GGA-PBE run on ScInAl2N4 (I-4), Ge substituting for In, 1 in 4 finished: substitution energy = 1.19 eV
DFT-LDA run on SbSI (Pnma), Br substituting for I, 1 in 8 (remark: doubtful: it includes the strain energy of another functional's geometry) finished: substitution energy = -0.20 eV
r²SCAN run on Al3InGa2P3As3 (Cm), Sn substituting for P (site 1 of 2), 1 in 9 (remark: doubtful: it includes the strain energy of another functional's geometry) finished: substitution energy = 2.52 eV
GGA-PBE run on chromium manganese oxide (CrMn2O6), Sb-for-Cr substitution in a sheet, sublattice concentration 1/4 (remark: doubtful) finished: substitution energy = 1.13 eV
GGA-PBE run on Al3BN4 (No. 36), Si-for-B substitution, sublattice concentration 1/8 finished: substitution energy = 0.89 eV
MACE-MPA-0 (machine-learned potential) run on ordered PbTe0.5S0.5 (No. 166), C-for-S substitution, -1.5% biaxial strain in the (0001) plane (cubic {111}), 1 in 7 substituted finished: substitution energy = 5.39 eV
r²SCAN run on Lu-Au-Al compound LuAu3Al7 (No. 167), Cd-for-Au substitution, sublattice concentration 1/12 finished: substitution energy = 2.05 eV
PBE+D3(BJ) run on W3MoS4Te4 (No. 6), Br-for-S substitution (site 2 of 4), sublattice concentration 1/8 finished: substitution energy = 0.98 eV
DFT-LDA run on Cu (Fm-3m), Zn substituting for Cu, 1 in 27 (remark: doubtful: it includes the strain energy of another functional's geometry) finished: substitution energy = -0.48 eV
AM05 run on sodium copper phosphide (Na2CuP) (No. 63), Se-for-P substitution, sublattice concentration 1/8 (remark: doubtful: it includes the strain energy of another functional's geometry) finished: substitution energy = -0.36 eV
GGA-PBE run on ordered Hg0.5Zn0.5Se (No. 156), Cd-for-Zn substitution (site 2 of 2), sublattice concentration 1/8 finished: substitution energy = 0.07 eV
DFT-LDA run on zinc-blende ZnS (F-43m), Br substituting for S, 1 in 16 (remark: doubtful) finished: substitution energy = 1.98 eV
GGA-PBEsol run on ZrO2 (P42/nmc), Ti substituting for Zr, 1 in 8 finished: substitution energy = 1.37 eV
WC run on rock-salt PbS, Br-for-S substitution, sublattice concentration 1/16 (remark: doubtful: it includes the strain energy of another functional's geometry) finished: substitution energy = 0.12 eV
GGA-PBE run on beta-Si3N4 (No. 176), O-for-N substitution (site 1 of 2), sublattice concentration 1/16 (remark: doubtful: it includes the strain energy of another functional's geometry) finished: substitution energy = 1.15 eV
PET-MAD-S 1.6 (machine-learned potential) run on Ag-Au compound AgAu7 (No. 225), Pd-for-Au substitution (next to 2 Ag and 10 Au), sublattice concentration 1/28 finished: substitution energy = -0.32 eV
GGA-PBE run on B3Al2P5 (No. 8), Ti-for-Al substitution (site 1 of 2), sublattice concentration 1/6 finished: substitution energy = 0.25 eV
PET-OMat-S (machine-learned potential) run on Si4C3Ge (No. 6), B-for-Si substitution (next to 4 C), sublattice concentration 1/16 finished: substitution energy = 1.43 eV
revTPSS run on ordered Sn0.5Si0.5O2 (No. 113), Nb-for-Sn substitution, sublattice concentration 1/4 (remark: doubtful: it includes the strain energy of another functional's geometry) finished: substitution energy = -2.27 eV
r2SCAN+rVV10 run on ordered WS1.5Se0.5 (No. 156), Fe-for-W substitution (next to 6 S), +1% biaxial strain in the (0001) plane, 1/8 doping finished: substitution energy = 3.01 eV
r²SCAN run on yttrium indium nitride (Y3InN4) (No. 139), Ga-for-In substitution, sublattice concentration 1/4 finished: substitution energy = 0.37 eV
GGA-PBE run on LaZnSbS (No. 129), Sr-for-La substitution, sublattice concentration 1/8 finished: substitution energy = 1.23 eV
PET-OMat-S (machine-learned potential) run on Cu-Al compound Cu2Al3 (No. 164), Ge-for-Al substitution (11-fold site), +1.6% biaxial strain in the (0001) plane, 1/27 doping finished: substitution energy = 0.75 eV
GGA-PBE run on sodium zinc antimonide (NaZnSb) (No. 129), Ga-for-Zn substitution, sublattice concentration 1/8 (remark: doubtful: it includes the strain energy of another functional's geometry) finished: substitution energy = 0.12 eV
optB88-vdW run on cobalt nickel silicide (CoNi3Si8) (No. 47), Sb-for-Si substitution (next to 1 Co and 3 Ni), sublattice concentration 1/16 (remark: doubtful: it includes the strain energy of another functional's geometry) finished: substitution energy = 1.75 eV
PET-MAD-S 1.6 (machine-learned potential) run on 211 MAX phase Zr2AlC, B-for-C substitution, sublattice concentration 1/8 finished: substitution energy = 1.35 eV
DFT-LDA run on palladium platinum germanide (PdPtGe) (No. 8), As-for-Ge substitution (next to 4 Pd and 5 Pt), sublattice concentration 1/9 (remark: doubtful: it includes the strain energy of another functional's geometry) finished: substitution energy = 0.66 eV
GGA-PBE run on GeSi2 (P1), Ga substituting for Si (site 4 of 8), 1 in 16 finished: substitution energy = 0.40 eV
GGA-PBEsol run on MoReS2Te2 (No. 44), Cl-for-S substitution (next to 2 Mo and 1 Re), sublattice concentration 1/8 finished: substitution energy = 0.57 eV
GGA-PBEsol run on AcN (P63mc), Ba substituting for Ac, 1 in 18 finished: substitution energy = 1.65 eV
WC run on Mg3NH3 (Pm-3m), Cd substituting for Mg, 1 in 12 (remark: doubtful: it includes the strain energy of another functional's geometry) finished: substitution energy = 2.18 eV
DFT-LDA run on Ba3Sr3P4O16 (C2/m), Cl substituting for O (site 1 of 6), 1 in 16 (remark: doubtful: it includes the strain energy of another functional's geometry) finished: substitution energy = 5.40 eV